Computed values

At the hybrid DFT (HSE06) level, an Al–vacancy defect pair (Al_Mg–v_Mg) in rock-salt MgO (charge 0, spin 1/2, about Cs symmetry, nucleus: Mg with 6 O at 2.03 to 2.15 Å, 2.15 Å from the atom with the most spin, mean of 2 alike) (remark: HSE06, which gave the structure, may spread the hole too far; its structure isn't quite that of the measured centre) shows a quadrupole coupling eQVzz/h of ²⁵Mg of 3.89 MHz, a field-gradient asymmetry η of 0.88, a net spin on the atom (in its Voronoi cell) of -0.005 electrons, a net s spin on the atom (in its PAW sphere) of -0.001 electrons, a net p spin on the atom (in its PAW sphere) of -0.001 electrons and a net d spin on the atom (in its PAW sphere) of -0.001 electrons.

According to hybrid DFT (HSE06), a C–Mg defect pair (C_O–Mg_Hf) in monoclinic HfO2 (charge +1, spin 1/2, on the O site with 3 Hf at a mean 2.08 Å, about C1 symmetry, nucleus: Mg with 6 O at 1.97 to 2.46 Å and 1 C at 2.16 Å, part of the defect, 2.16 Å from the atom with the most spin) has a quadrupole coupling eQVzz/h of ²⁵Mg of 10.7 MHz, a field-gradient asymmetry η of 0.42, a net spin on the atom (in its Voronoi cell) of 0.049 electrons, a net s spin on the atom (in its PAW sphere) of 0.006 electrons, a net p spin on the atom (in its PAW sphere) of 0.008 electrons and a net d spin on the atom (in its PAW sphere) of 0.006 electrons.